Calculated properties

Calculations on Tl4TbTe5 (C2/m) with r2SCAN+rVV10 (remark: 4f moments left out) yield a net magnetization of 0.00 μB per atom.